First-principles data

Crystal; Symmetry; Case; experiment; Theory; ΔHf [eV atom⁻¹]
tetragonal Rb2CuF6; I4/mmm; -; -; r2SCAN; -2.2
hexagonal boron oxide; P6_3/mcm; non-spin-polarized; B2O3 (phase not stated): formation enthalpy = -2.6383 eV/atom (298 K, crystalline); r2SCAN+rVV10; -2.5